Calculated properties

compound  symmetry  system  functional  remark  result
diamond-cubic Ge  Fd-3m  Ga_Ge–F_i complex, at the measured lattice, charge 0, C1 but nearly Cs symmetry, local vibrational mode: the 2nd highest of 2  r2SCAN  -  harmonic frequency 312 1/cm; harmonic wavenumber for a supercell of 64 lattice sites with single-k-point sampling 312 1/cm
alpha-cristobalite SiO2 (101) surface carrying 4.9 × 10¹⁴ single silanols/cm²  -  band of the symmetric C-H stretch of CH3 bonded to Si (3 modes per cell) at the reacting site before the step O-SiMe3* + AlMe3 → O-AlMe2* + SiMe4 (earlier: SiMe3(NMe2) binds at O-H and loses NMe2 as HNMe2), 1.6 nm² cell  PBEsol  such values missed their lab check in r2SCAN+rVV10  intensity-weighted centroid of the harmonic frequencies 2945 1/cm
otherwise H-covered Si0.25Ge0.75(001)-2×1  -  band of the symmetric stretch of H bonded to B and Si (mixed with the antisymmetric stretch of H bonded to B and Si; one mode per cell) at the reacting site after the step B2H6(g) → BH3* + BH3(g) (at the two atoms of one dimer (bare Si and bare Si)), 2.5 nm² cell  PBEsol  the product may have lower forms  harmonic vibrational frequency 1622 1/cm
MgO  Fm-3m  N_O–H_i complex, charge +1, Cs but nearly C3v symmetry, local vibrational mode: the 2nd highest of 3, a bend or wag of H across its bond to N  HSE06 at r²SCAN's lattice  -  harmonic frequency 1180 1/cm
Co(0001) with no preadsorbed species  -  band of the Co-Mo stretch of Mo bonded to two Cl, four Co and O (mixed with the motion of the slab's own bonds; symmetric Co-O stretch of O bonded to two Co and Mo; one mode per cell) at the reacting site after the step MoO2Cl2 → MoOCl2* + O*, 0.8 nm² cell  r²SCAN+rVV10  such values missed their lab check in r2SCAN+rVV10; the product may have lower forms; less sure, as it couples to atoms that were held  harmonic vibrational frequency 305 1/cm
(0001)-oriented α-Al2O3 with a hydroxylated surface (15.3 bridging OH sites/nm²)  -  band of the twist of CH2 bonded to two C (mixed with the rock of CH3 bonded to C; one mode per cell) at the reacting site after the step O-H* + Ru(EtCp)2 → O-Ru(EtCp)* + EtCpH, 1.4 nm² cell  rev-vdW-DF2  such values missed their lab check in r2SCAN+rVV10; the product may have lower forms  harmonic vibrational frequency 1238 1/cm
bare amorphous InGaZnO4  -  band of the Ga-C stretch of CH3 bonded to Ga (one mode per cell) at the reacting site before the step AlMe2* → AlMe* + Me* (earlier: AlMe3 monomer dissociates at its bond to Me), 1.2 nm² cell  rev-vdW-DF2  such values missed their lab check in r2SCAN+rVV10; one small patch, and a learned potential made the glass  harmonic vibrational frequency 564 1/cm
amorphous HfO2 with 6.7 OH/nm²  -  band of the O-H stretch of OH bonded to two Hf (one mode per cell) at the reacting site after the step O-H* + MoO2Cl2 → O-MoO2Cl* + HCl, 1.2 nm² cell  rev-vdW-DF2  such values missed their lab check in r2SCAN+rVV10; one small patch, and a learned potential made the glass; the product may have lower forms  harmonic vibrational frequency 3675 1/cm